| compound | symmetry | method | result |
|---|---|---|---|
| cubic RuMoWV | F4̄3m | DFT (r2SCAN) | Fermi-level density of states g(EF) in the presence of SOC 0.83 per eV per atom |
| hexagonal Ir₃Y₇ | P6₃mc | DFT (r2SCAN) | Fermi-level density of states g(EF) in the presence of SOC 0.60 per eV per atom; SOC-corrected cohesive energy 5.44 eV per atom |
| tetragonal MgBaSb₂ | I4/mmm | r2SCAN+rVV10 | Fermi-level density of states g(EF) in the presence of SOC 0.18 per eV per atom |
| orthorhombic RuTaGe | Ima2 | DFT (r2SCAN) | Fermi-level density of states g(EF) in the presence of SOC 0.52 per eV per atom |
| tetragonal ZnPt₅Ta₄ | P4/mmm | DFT (r2SCAN) | Fermi-level density of states g(EF) in the presence of SOC 0.37 per eV per atom; SOC-corrected cohesive energy 6.41 eV per atom |
| monoclinic ZnSbN | Cm | r2SCAN+rVV10 | Fermi-level density of states g(EF) in the presence of SOC 0.18 per eV per atom |
| monoclinic TaHfCa₂As₄ | P2/m | DFT (r2SCAN) | Fermi-level density of states g(EF) in the presence of SOC 0.31 per eV per atom |
| tetragonal Zn₄AuCu₁₅ | P4/mmm | DFT (r2SCAN) | Fermi-level density of states g(EF) in the presence of SOC 0.26 per eV per atom |
| tetragonal Al₇AuLa₂ | P4mm | DFT (r2SCAN) | Fermi-level density of states g(EF) in the presence of SOC 0.24 per eV per atom |
| RuIr2Ga4 | I4/mmm | DFT (r2SCAN) | Fermi-level density of states g(EF) in the presence of SOC 0.33 per eV per atom |
| monoclinic Nb₂Ta₄C₅ | C2/m | DFT (r2SCAN) | Fermi-level density of states g(EF) in the presence of SOC 0.33 per eV per atom; SOC-corrected cohesive energy 8.05 eV per atom |
| cubic AuNiSc₂ | Fm3̄m | DFT (r2SCAN) | Fermi-level density of states g(EF) in the presence of SOC 0.66 per eV per atom |
| hexagonal Rh₃HfGe₂ | P6₃/mmc | DFT (r2SCAN) | Fermi-level density of states g(EF) in the presence of SOC 0.26 per eV per atom |
| tetragonal Co₅Ta₃B₂ | P4/mbm | DFT (r2SCAN) | Fermi-level density of states g(EF) in the presence of SOC 0.27 per eV per atom; SOC-corrected cohesive energy 6.18 eV per atom |
| Ca2RhPt4Ge3 | P-4m2 | DFT (r2SCAN) | Fermi-level density of states g(EF) in the presence of SOC 0.53 per eV per atom |
| cubic SnAgPdCa | F4̄3m | DFT (r2SCAN) | Fermi-level density of states g(EF) in the presence of SOC 0.39 per eV per atom |
| Sr3Pd4Sn2As2 | P-3m1 | DFT (r2SCAN) | Fermi-level density of states g(EF) in the presence of SOC 0.27 per eV per atom |
| Ta5Si3N | P63/mcm | DFT (r2SCAN) | Fermi-level density of states g(EF) in the presence of SOC 0.33 per eV per atom; SOC-corrected cohesive energy 7.00 eV per atom |
| hexagonal SnAlCa | P6₃/mmc | DFT (r2SCAN) | Fermi-level density of states g(EF) in the presence of SOC 0.11 per eV per atom |
| CeAm3O8 | R-3m | DFT (r2SCAN) | Fermi-level density of states g(EF) in the presence of SOC 0.63 per eV per atom |
| rhombohedral UPa₃Cs₂O₁₂ | R3̄m | DFT (r2SCAN) | Fermi-level density of states g(EF) in the presence of SOC 0.66 per eV per atom |
| cubic InTaCo₂ | Fm3̄m | DFT (r2SCAN) | Fermi-level density of states g(EF) in the presence of SOC 0.20 per eV per atom |
| hexagonal BiInAg₆ | P6̄m2 | DFT (r2SCAN) | Fermi-level density of states g(EF) in the presence of SOC 0.28 per eV per atom |
| Ca2Ni4Sb3As | P-4m2 | DFT (r2SCAN) | Fermi-level density of states g(EF) in the presence of SOC 0.52 per eV per atom |